Computed values

crystal; space group; case; functional; remark; result
gas-phase ion-pair formation e⁻ + Si(OMe)3(OEt) → Si(OMe)2(OEt)⁺ + OCH3⁻ + e⁻; -; -; ωB97M-V//ωB97X-D3(BJ); not checked against measurements; thermodynamic threshold (T = 0 K) 9.76 eV
(001)-oriented ferroelectric Hf₀.₅Zr₀.₅O₂ film (Pca2_1) sandwiched between short-circuited TaN(001) electrodes; -; 8 cation planes thick, ordered alloy, rock-salt TaN strained to fit the film, abrupt single-domain model, polarization counted from cubic fluorite, planes counted from the interface that the polarization points away from; r²SCAN+rVV10; "not checked against measurements; the electrode is strained by up to 6.9%"; "PDOS of cation plane 1 at the Fermi level 0.032 per eV per cation; PDOS of cation plane 2 at the Fermi level 0.0015 per eV per cation; PDOS of cation plane 3 at the Fermi level 0.00015 per eV per cation; PDOS of cation plane 4 at the Fermi level 3e-05 per eV per cation; PDOS of cation plane 5 at the Fermi level 0.00012 per eV per cation; PDOS of cation plane 6 at the Fermi level 0.0015 per eV per cation"
amorphous indium gallium zinc oxide with an atomic ratio of In:Ga:Zn = 2:1:1; -; O atom (bonded to 3 In and 1 Zn at 2.01 to 2.23 Å), defect-free, melt-quenched sample 7; HSE06 on r²SCAN geometries; "such values missed their lab check; a learned potential made the glass"; NQCC C_Q for ¹⁷O -1.79 MHz
monoclinic ZrO2; P21/c; Co on Zr's site, net spin 4 μB at charge +1 and 5 μB at charge 0; DD-r²SCAN; "the same atoms are lower as another defect; the spin is unsure; the host itself traps this carrier about as well"; "transition level ε(+/0) measured from the VBM 0.76 eV; transition level ε(+/0) measured down from the CBM 5.25 eV"
CsCl-type LaAg; -; r²SCAN geometry; LAK + Boltzmann transport with a constant mean free path; "the same calculation in r2SCAN missed its lab check; the lattice has imaginary phonons at 295 K in one or more functionals"; ordinary low-field Hall coefficient RH at 295 K (negative for electrons) 0.941 ×10⁻¹⁰ m³/C
near-interface N dangling bond with two Si back bonds for Si₃N₄ on polar-oriented GaN; -; 2.7 Å into the amorphous Si3N4 from interface 1, the Ga face, (0001), of GaN against Si3N4, total charge 0, reaction: N-H + H′2 → N-H′ + HH′; r²SCAN+rVV10 + transition-state theory with a kT/h prefactor; "one path at one site in one model; the bonds that change differ from those named; more than one step, with one saddle converged; not checked against measurements"; "log10 of the ZPE-corrected reverse rate constant in s⁻¹ at 125 °C -3.5; log10 of the ZPE-corrected reverse rate constant in s⁻¹ at 400 °C 3.4"
GaN, layered hexagonal, buckling suppressed by constraint, Er dopant on 16.7% of cation sites; -; unstressed, disorder represented by a single Ga₄₀Er₈N₄₈ quasirandom cell; DFT-PBEsol; not checked against measurements; total energy relative to the wurtzite structure 333.5 meV per formula unit
Ru monomer on W(110) with a quarter of the first-layer atoms replaced by Ga; -; -; transition-state theory on r²SCAN+rVV10; "not checked against measurements; the added element's arrangement is assumed"; "Γ_hop per path in the easiest direction at 25 °C 1.1e-08 s⁻¹; Γ_hop per path in the easiest direction at 100 °C 0.00012 s⁻¹; Γ_hop per path in the easiest direction at 250 °C 5.0 s⁻¹; Γ_hop per path in the easiest direction at 400 °C 1800 s⁻¹"
a-WO₃ with 4.1 OH/nm² (W native oxide model); -; reaction SiMe2(NMe2)2 → SiMe2(NMe2)* + NMe2* (SiMe2(NMe2)2 = bis(dimethylamino)dimethylsilane), A = 1.46 nm² per cell; optB88-vdW//r²SCAN+rVV10; "r2SCAN+rVV10 missed its lab check on barriers; one patch of a glass that a learned potential made"; "Ea from the adsorbed state 0.73 eV; ETS relative to the separated reactants -0.67 eV"
reaction RuBr₂(CO)₂(g) + e⁻ → RuBr(CO)₂⁻(g) + Br(g); -; -; CCSD(T)//ωB97X-D3(BJ); not checked against measurements; thermodynamic threshold (T = 0 K) -0.51 eV
O at the Σ5 (310)[001] symmetric tilt grain boundary in bcc Mo; -; interstitial, 3.19 solute atoms per nm²; DFT-r2SCAN; -; "nearest-neighbour O–Mo spacing (minimum) 2.10 Å; Bader charge qB of the O impurity -1.25 e; solute-induced expansion normal to the boundary (relative to the clean boundary) 0.09 Å"
4H-silicon carbide; -; H–vacancy complex (Hᵢ–V_C), 4H polytype, charge -1, on the C site with 4 Si at 1.89 Å, atom: C with 4 Si at 1.85 to 1.90 Å, 2.6 Å from the defect; HSE06 ΔSCF on r²SCAN geometries; such values missed their lab check; "C 1s core-level shift relative to the same site in the perfect crystal -0.56 eV; C 1s BE shift referenced to the mean over C sites in the pristine host -0.54 eV"